First-principles data

When BeZnSi₂P₄ (space group I4̄) is calculated with HSE06, the energy of formation is -0.41 eV per atom.

When RbPtO₆Br (space group P312) is calculated with LDA (remark: doubtful: it includes the strain energy of another functional's geometry), the energy of formation is -0.70 eV per atom.

We ran SevenNet-0 (machine-learned potential) on ZrTa5 (space group Cmmm) and found that its energy of formation is 0.08 eV per atom.

We ran PBEsol+SOC on BaAl₂S₄ (space group I422) and found that its energy of formation is -1.51 eV per atom.

When LiYTe2 (space group P3m1) is calculated with PET-MAD-S 1.6 (machine-learned potential), the energy of formation is -1.54 eV per atom.

We ran WC on Zr₂CS (space group R3m) and found that its energy of formation is -1.49 eV per atom.

We ran RPA@r2SCAN on Li₂SrO₂ (space group P3̄m1) (remark: doubtful: it includes the strain energy of another functional's geometry) and found that its energy of formation is -2.37 eV per atom.

When HfTi2Zn (space group P4/mmm) is calculated with HSE06, the energy of formation is -0.01 eV per atom.